Calculated properties

r2SCAN run on Ca3Ag2Al (space group P4/mmm, no. 123) finished: B_0 = 40 GPa
PBEsol run on HfCuGa2 (space group Cmcm) finished: B_0 = 132 GPa
MACE-MPA-0 (machine-learned potential) run on MgLaPd4In2 (space group R-3m) finished: B_0 = 76 GPa
SevenNet-l3i5 (machine-learned potential) run on TiMo7 (space group Cmmm, no. 65) finished: B_0 = 242 GPa
PET-OMat-S+D3(BJ) (machine-learned potential) run on SnGeO4 (space group I41/amd) finished: B_0 = 180 GPa
r2SCAN run on NbW2 (space group Fd-3m) finished: B_0 = 258 GPa
GFN1-xTB (tight binding) run on B4N3P (space group Amm2, no. 38) finished: B_0 = 287 GPa
SOGGA run on ZrAg2Ga (space group Fm-3m, no. 225) finished: B_0 = 130 GPa
PBEsol run on Ta5Mo2 (space group C2/m, no. 12) finished: B_0 = 226 GPa
r2SCAN run on Ti2Co5NiAl4 (space group I4/mmm) finished: B_0 = 192 GPa
HISS run on Li7In (space group P-1, no. 2) finished: B_0 = 18 GPa
PET-OMat-S (machine-learned potential) run on Cu2ZnGeS3Te (space group Aem2, no. 39) finished: B_0 = 64 GPa
LDA run on half-Heusler TiNiGe finished: B_0 = 176 GPa
SevenNet-l3i5 (machine-learned potential) run on TiCo6Al5 (space group Cmmm, no. 65) finished: B_0 = 165 GPa
SevenNet-0 (machine-learned potential) run on EuMg2Ag4 (space group I4/mmm, no. 139) finished: B_0 = 55 GPa
CHGNet 0.3.0 (machine-learned potential) run on ytterbium diiodide (space group Pnma, no. 62) finished: B_0 = 13 GPa
PET-MAD-S 1.6 (machine-learned potential) run on Pt2PbGa2 (space group P63/mmc, no. 194) finished: B_0 = 106 GPa
PBEsol run on In4P2BiSb (space group Pmm2, no. 25) finished: B_0 = 50 GPa
PBEsol run on W2CrMn (space group Fm-3m, no. 225), on the lattice of V2CrMn finished: B_0 = 504 GPa
PBEsol run on CrMn2Ni (space group Fm-3m, no. 225) (remark: doubtful: the cell is unstable against strain in DFT) finished: B_0 = 178 GPa
vdW-DF-cx run on CaZn (space group Pm-3m) finished: B_0 = 50 GPa
rVV10 run on C6H18N8O6Te2 (space group P-1, no. 2) finished: B_0 = 15 GPa
PET-OMat-S (machine-learned potential) run on In5GaNAs5 (space group Cm) finished: B_0 = 53 GPa
r2SCAN run on Ag7Pt (space group C2/m, no. 12) finished: B_0 = 118 GPa